DFT results

[PET-OMat-S (machine-learned potential)] Zr6IrCu5 [#65], (010) face, 13.6 Å slab (remark: doubtful: the cells may differ in a second way, such as a distortion that only some of them made, so their differences needn't come from the stated change): surface energy = 1.45 J/m2
[DFT-r2SCAN] Nb4VMn5 [#123], (110) face, 8.5 Å slab (remark: doubtful): surface energy = 2.15 J/m2